DFT results

amorphous mixed oxide of indium, gallium and zinc in the atomic proportions 2:1:3, In atom (neighbours O at 2.14, 2.18, 2.18, 2.19 and 2.25 Å; H at 1.95 Å; nearest metal Zn at 3.06 Å; 1.95 Å from the defect) at an O vacancy holding one H (charge +1; as H on metal; the missing O was bonded to 3 In and 1 Zn; nearest metals In at 2.0 Å, In at 2.1 Å, Zn at 2.5 Å, In at 2.6 Å and Zn at 3.2 Å) | DFT-r2SCAN (remark: such values missed their lab check, which had only other elements; a learned potential made the glass) | ¹¹⁵In nuclear quadrupole coupling constant (C_Q): 104 MHz | asymmetry ηQ of the quadrupole coupling tensor: 0.53